Calculated properties

| crystal | symmetry | case | theory | result |
|---|---|---|---|---|
| AlInLi2 | Pmma, #51 | (112) facet | r2SCAN | E_vac − EF 4.0 eV |
| CoReTb | Imma, #74 | - | PBEsol | average linear CTE at 300 K from full quasi-harmonic PBEsol calculations 7.1 ppm/°C; fraction of the positive contribution to thermal expansion canceled by modes with negative Grüneisen parameters at 300 K (PBEsol) 0.00 % |
| La4BaSi3O13 | P-6, #174 | - | r2SCAN | incompressibility 122 GPa |
| Li3O2F | P63/mmc, #194 | - | rev-vdW-DF2 | volume 8 Å³ per atom |
| Au4SiSe4 | I-42m, #121 | temperature: 300 | derived from AMSET without the carriers' screening of phonons (r²SCAN's bands fitted to HSE06's, with spin-orbit coupling), and from the phonons' Boltzmann equation (r²SCAN+rVV10) | maximum p-type thermoelectric figure of merit at 900 K (κL scaled from 300 K) 2.65 |
| Co6CaO12 | P-1, #2 | temperature: 300 | HSE06 | proportion of heat-carrying phonon scattering due to 4-phonon interactions at 300 K (Peierls-Boltzmann equation, HSE06 hybrid functional) 4.1 %; phonon mean free path at 50% cumulative lattice thermal conductivity at 300 K (BTE, HSE06) 42.3 nm |
| Al3In4P7 | Imm2, #44 | bands: hse06, direction: fastest, kelvin: 300, field: 100, length: 50 | ensemble Monte Carlo (on r²SCAN's valleys corrected by HSE06) | maximum of the electron velocity–field curve 0.98 10⁷ cm/s; E-field to attain 90% of max. electron velocity 48 kV/cm; electron drift velocity reduction from E_peak to 2E_peak 7 %; electron drift velocity vd at E = 100 kV/cm 0.98 10⁷ cm/s; average electron energy at 100 kV/cm 0.145 eV; electron v_avg from x = 0 to 50 nm under an applied field of 100 kV/cm 1.08 10⁷ cm/s |
| Cd3Si2As2Te4 | I-42d, #122 | - | r²SCAN+rVV10 | volume 29 Å³ per atom |
| AlGaRu | P4/nmm, #129 | - | r2SCAN | modulus of rigidity (G) 124 GPa; Young's modulus of elasticity 304 GPa |
| Zn3In2F8 | C2/m | - | r²SCAN+rVV10 | electron effective mass for density of states calculations 1.60 m₀; valence-band DOS effective mass 2.81 m₀; closest approach in energy of the next band to the lowest conduction band in the vicinity of the CBM 0.06 eV; lightest principal electron mass 0.63 m₀; largest principal value of the conduction-band effective mass tensor 0.92 m₀; splitting between the spin-up and spin-down conduction band minima 0.00 eV |
| LaTe3 | Cmcm, #63 | - | r2SCAN | net magnetic moment μ 0.0 μ_B/atom |
| Ga12MgO19 | R-3, #148 | temperature: 300, mass of: Mg, mass: 58.7 | Boltzmann equation in r²SCAN, with Mg's mass set to 58.7 | off-diagonal share of the phonon thermal conductivity at 300 K from r2SCAN Boltzmann transport with one atomic species assigned a different mass 9.12 %; 4-phonon to total scattering rate ratio τ_4ph⁻¹/τ_tot⁻¹ for heat-carrying modes with one element's mass rescaled (phonon BTE, r2SCAN, 300 K) 14.1 %; mean free path Λ50 at which the normalized cumulative κ_lat reaches 0.5 (r²SCAN BTE, one element's mass modified, T = 300 K) 79.8 nm; κph,a (300 K, r2SCAN BTE, modified mass for one atomic species) 7.15 W/m-K; b-direction κph at 300 K from the Peierls–Boltzmann equation at the r²SCAN level, with one element assigned a different atomic mass 7.15 W/m-K; κL along c at 300 K (r2SCAN BTE, mass of one atomic species changed) 7.80 W/m-K |
| Pd5Ni3 | P4/mmm, #123 | - | r2SCAN | net magnetic moment μ 0.6 μ_B/atom |
| ZnKAs | P63/mmc, #194 | (11-23) facet | r2SCAN | surface energy γ 0.5 J/m² |
| monoclinic WO2 | - | temperature: 300 | Boltzmann equation in the hybrid HSE06 | directionally averaged HSE06 κL at 300 K 27.9 W/m-K; lattice thermal conductivity along the least conductive direction at 300 K (BTE, HSE06) 24.78 W/m-K; max/min LTC anisotropy at 300 K (DFT-HSE06 + BTE) 1.20; HSE06 mean relative line width of the phonon modes at 300 K from the Peierls-Boltzmann equation 0.77 %; ratio of coherences' conductivity κC to total lattice thermal conductivity at 300 K (Boltzmann equation, HSE06) 0.72 % |
| Pt2FeSbO8 | Cmmm, #65 | - | r²SCAN+U | volume 11 Å³ per atom |